Computed values

At the r²SCAN+rVV10 with the RPA's correction level, the neutral V_H defect in Sr(OH)2·H2O (Pmc2_1) shows an energy of a vacancy of H with the RPA's correction of 2.66 eV.